Within DFT (r2SCAN), La6NiAg in I4/mmm is found to have a bulk elastic modulus of 36 GPa. Within r2SCAN+U, Cs2NaMnF6 in C2/m is found to have a bulk elastic modulus of 38 GPa.